When the tetragonal (P42/nmc) phase of HfO2 doped with Ba on 6.25% of cation sites, with 3.12% of the O sites vacant for charge compensation (on a (111) polar-phase template at +2% epitaxial strain, in its own energetically favored orientation, one Hf30Ba2O62 quasirandom configuration) is calculated with PBEsol (remark: the same calculation in r2SCAN+rVV10 missed its lab check; the tetragonal cell is distorted, and is tetragonal only on average), the energy relative to the polar orthorhombic Pca2_1 film is 7.9 meV per formula unit.
We ran HSE06 on r2SCAN+rVV10 geometries on orthorhombic Pca2₁ ZrO2 (in-plane lattice fixed to the polar phase's (101) plane at -1% biaxial strain, most stable orientation of this phase) (remark: not checked against measurements) and found that its energy relative to the polar orthorhombic Pca2_1 film is 0.0 meV per formula unit.
We ran HSE06 on r2SCAN+rVV10 geometries on the tetragonal (P42/nmc) phase of HfO2 doped with Nd on 6.25% of cation sites, with 1.56% of the O sites vacant for charge compensation (on a (111) polar-phase template at +2% epitaxial strain, in its own energetically favored orientation, one Hf30Nd2O63 quasirandom configuration) (remark: the same calculation in r2SCAN+rVV10 missed its lab check; the tetragonal cell is distorted, and is tetragonal only on average) and found that its energy relative to the polar orthorhombic Pca2_1 film is 9.7 meV per formula unit.
When orthorhombic Pca2₁ Hf0.5Zr0.5O2 (on a (101) polar-phase template at +3% epitaxial strain, in its own energetically favored orientation, one Hf16Zr16O64 quasirandom configuration) is calculated with r2SCAN+rVV10 (remark: not checked against measurements), the energy relative to the polar orthorhombic Pca2_1 film is 0.0 meV per formula unit.
When ZrO2 with the monoclinic P21/c structure, Sc acceptors on 12.5% of the cation sublattice, O-site vacancies (3.12%) providing charge compensation (on a (001) polar-phase template at -2% epitaxial strain, in its own energetically favored orientation, one Zr28Sc4O62 quasirandom configuration) is calculated with PBEsol (remark: not checked against measurements; the polar phase is strongly distorted), the energy relative to the polar orthorhombic Pca2_1 film is -21.9 meV per formula unit.
When Gd-doped polar orthorhombic HfO2 (Pca2₁) with Gd on 6.25% of cation sites and charge-compensating vacancies on 1.56% of O sites (on a (111) polar-phase template at -1% epitaxial strain, in its own energetically favored orientation, one Hf30Gd2O63 quasirandom configuration) is calculated with r2SCAN+rVV10 (remark: not checked against measurements), the energy relative to the polar orthorhombic Pca2_1 film is 0.0 meV per formula unit.
When HfO2 with the monoclinic P21/c structure, La acceptors on 12.5% of the cation sublattice, O-site vacancies (3.12%) providing charge compensation (on a (001) polar-phase template at 0% epitaxial strain, in its own energetically favored orientation, one Hf28La4O62 quasirandom configuration) is calculated with r2SCAN+rVV10 (remark: not checked against measurements), the energy relative to the polar orthorhombic Pca2_1 film is 4.1 meV per formula unit.
When tin-doped ZrO2, antipolar orthorhombic phase (Pbca), dopant concentration 6.25% of cation sites (on a (111) polar-phase template at +2% epitaxial strain, in its own energetically favored orientation, one Zr30Sn2O64 quasirandom configuration) is calculated with HSE06 on r2SCAN+rVV10 geometries (remark: not checked against measurements), the energy relative to the polar orthorhombic Pca2_1 film is 21.1 meV per formula unit.